Simulation summary

r2SCAN meta-GGA gives technetium trioxide (P6/mmm) (remark: the magnetic order is undecided) a magnetic moment per atom of 0.09 Bohr magnetons per atom. r²SCAN+rVV10 gives bismuth oxide (P4$_{1}$2$_{1}$2) a magnetic moment per atom of 0.00 Bohr magnetons per atom. r²SCAN+rVV10 gives BiHg$_{4}$NaSe$_{3}$ (P$\bar{4}$3m) a magnetic moment per atom of 0.00 Bohr magnetons per atom. DFT (PBEsol) gives B2 nickel monoaluminide a magnetic moment per atom of 0.00 Bohr magnetons per atom.